Simulation summary

With DFT-LDA, we obtain for RuIrO4 (space group Pmn21) a bulk modulus of 322 GPa.

With r2SCAN meta-GGA, we obtain for Bi4Ag2Au (space group No. 12) a bulk modulus of 60 GPa.

Calculations on InGa3P3Sb (space group P3m1) with PET-MAD-S 1.6 (machine-learned potential) yield a bulk modulus of 66 GPa.

Calculations on Hf2CAs (space group No. 194) (in the Hf2CSb lattice) with DFT (PBEsol) yield a bulk modulus of 107 GPa.

With r2SCAN meta-GGA, we obtain for AlCuAgTi (space group No. 216) a bulk modulus of 137 GPa.

Calculations on PuSi3 (space group P4/mmm) with SevenNet-0 (machine-learned potential) yield a bulk modulus of 182 GPa.

With HSE06 hybrid DFT, we obtain for Ba2Cu2Cd2O5 (space group C2/m) a bulk modulus of 76 GPa.

With HSE06 hybrid DFT, we obtain for ScMg2N (space group No. 166) (in the Mg2InN lattice) a bulk modulus of 73 GPa.

With SevenNet-0 (machine-learned potential), we obtain for Cu7Cd (space group Fm-3m) a bulk modulus of 114 GPa.

With PET-OMAD-S (machine-learned potential), we obtain for Sc2SbSe (space group No. 59) a bulk modulus of 75 GPa.

With DFT (PBEsol), we obtain for Cs2SCl2Br4 (space group No. 139) a bulk modulus of 12 GPa.

With DFT (PBEsol), we obtain for Pb2SnZn3As3Sb3 (space group No. 8) a bulk modulus of 47 GPa.